Within r2SCANh+SOC, a neutral oxygen-site vacancy (site 1 of 2) in Ge$_2$HfTiO$_6$ (No. 160) (40-atom cell) is found to have a calculated widest gap near the Fermi level of 1.904 eV and a calculated gap between filled and empty levels of 1.904 eV. A (100) slab of Sr$_2$HgAsSb (No. 36) (4.6 Å film) was studied in DFT-r2SCAN, where its electron affinity equals 3.02 eV. Within AM05, Cs$_4$ZnCdSb$_2$H$_2$ (No. 6) is found to have a volume of 37.0 Å³ per atom. Within vdW-DF3-opt2, D022 TaPd$_3$ is found to have a density of states within about 0.4 eV of the Fermi level of 0.404 states/eV per atom. A neutral manganese antisite on the palladium site (site 3 of 3) in MnPd$_5$ (No. 38) (36-atom cell) was studied in DFT-r2SCAN, where its density of states within about 0.4 eV of the Fermi level equals 0.973 states/eV per atom, its spin polarisation near the Fermi level equals -1.09 %, its net spin moment of the cell equals 5.307 μB and its largest spin moment on one atom equals 4.145 μB. A (110) slab of Cs$_2$SeCl$_6$ (cesium hexachloroselenate) (No. 225) (10.9 Å film) was studied in DFT-HSE06, where its calculated band gap equals 3.59 eV. A (010) slab of Sc$_6$SiSe$_5$ (No. 12) (17.2 Å film) was studied in DFT-r2SCAN, where its work function equals 2.92 eV. A (010) slab of LaFe$_2$C$_2$ (No. 70) (6.4 Å film) was studied in DFT-r2SCAN, where its work function equals 3.18 eV. Within DFT-HSE06, Mg substituting for Bi (site 2 of 3) in Bi2S3 (P-1) (1 in 12) is found to have a calculated widest gap near the Fermi level of 1.311 eV and a calculated gap between filled and empty levels of 0.000 eV. Experimentally, undoped Bi2S3 (phase not stated) has a band gap of 1.3 eV (direct, approximate). The (010) surface of Ir5RhAl6 (Cmmm) (19.0 Å film) was studied in MS0, where its work function equals 5.15 eV. Tin replacing antimony (next to 6 Zr) in HfZrBiSb (No. 164) (1 in 8) was studied in BEEF-vdW, where its substitution energy equals 0.52 eV. Zirconium replacing hafnium (site 1 of 2) in Hf$_4$NbC$_5$ (No. 12) (1 in 12) was studied in DFT-PBEsol, where its density of states within about 0.4 eV of the Fermi level equals 0.218 states/eV per atom. Phosphorus replacing nitrogen in Hf$_2$ZrAgN (No. 10) (1 in 6) was studied in DFT-r2SCAN, where its density of states within about 0.4 eV of the Fermi level equals 0.551 states/eV per atom. Within DFT-r2SCAN, a (001) slab of ScBiO$_4$ (No. 13) (8.0 Å film) is found to have a surface energy of 1.39 J/m². Within r2SCAN+SOC, a neutral tantalum-site vacancy (site 2 of 2) in Hf$_3$Ta$_4$C$_7$ (No. 12) (42-atom cell) is found to have a density of states within about 0.4 eV of the Fermi level of 0.196 states/eV per atom. MgYCo$_3$Cu (No. 160) was studied in DFT (LDA), where its magnetic moment equals 0.50 μB per atom. Within SevenNet-0 (machine-learned potential), Mg$_2$SnGeO$_6$ (No. 12) is found to have a volume of 10.4 Å³ per atom. Within DFT (LDA), an ultrathin sheet of CoTe (cobalt(II) telluride) (No. 129) (3 layers) is found to have a density of states within about 0.2 eV of the Fermi level of 0.985 states/eV per atom. Zinc replacing copper in CuHg$_2$InS$_4$ (No. 31) (1 in 4) was studied in DFT-r2SCAN, where its lattice constant a equals 8.045 Å, its lattice constant b equals 7.098 Å, its lattice constant c equals 6.702 Å, its mean distance from the doped site to its 4 nearest neighbours equals 2.358 Å and its change in volume per atom equals 1.663 %. Within DFT-HSE06, a (11-20) slab of ordered Mg$_{0.2}$Cd$_{0.8}$S (No. 160) (8.2 Å film) is found to have a surface energy of 0.43 J/m². Within r2SCAN+SOC, a (11-20) slab of Zr$_3$NbC$_2$N$_2$ (No. 166) (6.4 Å film) (remark: doubtful: it includes the strain energy of another functional's geometry) is found to have a surface energy of 3.09 J/m². Within DFT-r2SCAN, Co$_2$Pt$_7$ (No. 69) is found to have a density of states within about 0.2 eV of the Fermi level of 0.787 states/eV per atom, a spin polarisation near the Fermi level of -27.14 % and a largest spin moment on one atom of 2.307 μB. The (100) surface of MnFe3Co (Imm2) (4.8 Å film) was studied in HISS (remark: doubtful: the cells may differ in a second way, such as a distortion that only some of them made, so their differences needn't come from the stated change), where its magnetic moment equals 3.01 μB per atom. A (100) slab of NaAg$_2$Cl$_3$ (No. 139) (9.7 Å film) was studied in MS1 (remark: doubtful: it includes the strain energy of another functional's geometry), where its surface energy equals 0.30 J/m². Within rSCAN, Sr$_2$AgPdNi$_4$Au$_4$ (No. 5) (remark: doubtful: the average over energy may be far from the value at the Fermi level itself, and can even change the other way) is found to have a density of states within about 0.4 eV of the Fermi level of 0.913 states/eV per atom. Within HSE03, a (110) slab of PdNi$_2$Al$_3$ (No. 123) (6.2 Å film) is found to have a calculated band gap of 0.00 eV. The (100) surface of BaMgAuGa2 (Imm2) (8.9 Å film) was studied in HISS+SOC, where its calculated band gap equals 0.00 eV. Tantalum replacing niobium in NbVInC (No. 164) (1 in 8) was studied in DFT-r2SCAN, where its lattice constant a equals 3.116 Å, its lattice constant c equals 13.89 Å, its mean distance from the doped site to its 3 nearest neighbours equals 2.157 Å and its change in volume per atom equals -0.115 %. Within HISS, LaYPt$_2$ (No. 38) is found to have a density of states within about 0.2 eV of the Fermi level of 0.523 states/eV per atom and a mean Fermi velocity of 5.788 10⁵ m/s. Within DFT (LDA), the (110) surface of Mn2FeGa (Fm-3m) (4.1 Å film) is found to have a density of states within about 0.2 eV of the Fermi level of 0.960 states/eV per atom, a spin polarisation near the Fermi level of -24.78 % and a largest spin moment on one atom of 3.388 μB. Within r2SCAN+rVV10, InCrO$_3$ (No. 148) is found to have a magnetic moment of 0.60 μB per atom. Within GFN1-xTB (tight binding), Ni substituting for Nb in Nb3S4 (P63/m) (1 in 12) is found to have a density of states within about 0.4 eV of the Fermi level of 1.065 states/eV per atom.